Simulation summary

(1 1 0)-oriented Ti4MoIr5 surface in P4/mmm, No. 123, 6.1 Å slab | PET-OMAD-S (machine-learned potential) | surface energy 2.6 J/m²
TiSiO4 in Pmmm | rigid-ion Morse (force field) | volume 9 Å³ per atom